crystal  symmetry  system  theory  remark  result
Y6Bi3TeSe2  C2/m, #12  -  DFT-HSE06  -  DOS within ~0.4 eV of E_F 0.371 states/eV per atom
(10-10) Y6GaAs2 surface  P-62m, #189  d_slab = 20.3 Å  DFT-r2SCAN  -  average nearest-neighbor distance 2.975 Å; film thickness measured between the outermost atomic centers 18.67 Å; minimum distance between any two atoms 2.845 Å
Ti3Ru2Cu  P4/mmm, #123  -  HSEsol  -  computed band gap 0.00 eV
SnGe6S3Te4  Cm, #8  -  DFT-PBEsol  -  cell length a 7.190 Å; b-axis length 27.22 Å; lattice parameter c 4.215 Å
Mg2Cd2Se3Te  R3m, #160  As on the Te site, substitution level 1/4  DFT-r2SCAN  -  cell length a 4.309 Å; lattice parameter c 42.77 Å; average distance from the impurity site to the 4 nearest atoms 2.595 Å; per-atom volume change ΔV/V_0 -1.665 %
Zr6MnSi2  P-62m  Bi substituting for Si, 16.7% Bi  DFT-HSE06  doubtful: the cells may differ in a second way, such as a distortion that only some of them made, so their differences needn't come from the stated change  DOS within ~0.4 eV of E_F 0.597 states/eV per atom
(110) CrMn2Si surface  P4/mmm, #123  d_slab = 5.9 Å  WC  doubtful  DOS within ~0.2 eV of E_F 0.829 states/eV per atom; spin polarization near the Fermi level -61.91 %; highest spin moment of any atom 1.887 μ_B
La4Zn8In3Ga  Fmm2, #42  -  DFT-r2SCAN  -  formation energy from the elements -0.45 eV/atom
Hf4CuGa  P4/mcc  -  BEEF-vdW  doubtful: it includes the strain energy of another functional's geometry  formation energy from the elements -0.21 eV/atom
Ag4GeSb3Te8  R-3m, #166  Br on the Te site (next to 3 Ag and 3 Sb), substitution level 1/16  DFT-PBEsol  -  DOS within ~0.4 eV of E_F 0.299 states/eV per atom
Au5Ag4  I4/mmm  Ga substituting for Au (next to 4 Ag and 8 Au), 1 in 15  PET-OMat-S (machine-learned potential)  -  substitution energy -0.24 eV
Mg2Pb3S5  C2/m  Ga substituting for Pb (site 1 of 2), 1 in 12  DFT-r2SCAN  -  computed largest gap near E_F 0.360 eV; computed E_LUMO − E_HOMO 0.000 eV